Formula  Symmetry  Functional  Average volume per atom [Å^3/atom]
Ba2SnO3  P-3m1, trigonal  DFT-r2SCAN  21.2